Task: estimate the HSE06 result for CuBr-IV (space group No. 129).
Answer: computed least direct gap 2.48 eV
In the lab, CuBr (cubic, F-43m) shows a band gap of 2.94 eV (293 K).